DFT results

C11b MoSi2 (114)[1-10] symmetric tilt grain boundary containing interstitial O, one impurity atom per 0.81 nm²
functional: RPBE
remark: not checked against measurements
most negative segregation energy from an interstitial site in bulk MoSi2 (negative if segregation is favoured): -2.59 eV

interstitial N at the coincidence interface of tetragonal MoSi2(110) with N-terminated wurtzite AlN(000-1), 1 solute per 0.71 nm², 4:9 surface unit cell match, twist angle 0.1°, AlN strain -2.8% and -3.1%
functional: r²SCAN
remark: not checked against measurements; an idealized interface, with no sites tried inside the AlN
most negative segregation energy from an interstitial site in bulk MoSi2 (negative if segregation is favoured): -3.91 eV